Computed values

With r2SCAN, we obtain for the gadolinium copper oxide GdCu3O3 (Pccn) a theoretical density of 6.76 g/cm^3, a signed distance to the hull of all other phases (positive above) of 35 meV per atom and an energy of cohesion of 5.09 eV atom⁻¹.
Calculations on Ti2In4Sn intermetallic (P4/mbm) with r2SCAN yield a theoretical density of 7.37 g/cm^3, an energy of cohesion of 3.43 eV atom⁻¹ and a DOS(E_F) of 0.402 per eV per atom.
With r2SCAN+rVV10, we obtain for CuMgMnPtSe4 (P3m1) a theoretical density of 7.09 g/cm^3, a signed distance to the hull of all other phases (positive above) of 38 meV per atom, an energy of cohesion of 4.02 eV atom⁻¹ and a DOS(E_F) of 0.13 per eV per atom.
Calculations on the vanadium sulfide VS (P63/mmc) with r2SCAN+rVV10 yield a theoretical density of 4.46 g/cm^3 and an energy of cohesion of 5.34 eV atom⁻¹. Experiment gives it a density of 4.89 g/cm³ (hexagonal, theoretical density).
Calculations on Ge2Sb2Po5 (P-3m1) with r2SCAN+D4 yield a theoretical density of 8.27 g/cm^3, a signed distance to the hull of all other phases (positive above) of 54 meV per atom and a DOS(E_F) of 0.00 per eV per atom.
With r2SCAN, we obtain for the strontium cobalt phosphide Sr5CoP4 (P-1) a theoretical density of 3.45 g/cm^3, a signed distance to the hull of all other phases (positive above) of 65 meV per atom, an energy of cohesion of 3.82 eV atom⁻¹ and a DOS(E_F) of 0.12 per eV per atom.
Calculations on MgTe (P-3m1) with r2SCAN+rVV10 yield a theoretical density of 3.81 g/cm^3, a signed distance to the hull of all other phases (positive above) of 66 meV per atom and an energy of cohesion of 3.12 eV atom⁻¹. In experiments on MgTe (phase not stated), the density is 3.86 g/cm³ and the cohesive energy is 2.86 eV per atom (heats of formation).
Calculations on NbSiO4 (P1) with r2SCAN yield a theoretical density of 4.15 g/cm^3, a signed distance to the hull of all other phases (positive above) of 42 meV per atom and an energy of cohesion of 6.61 eV atom⁻¹.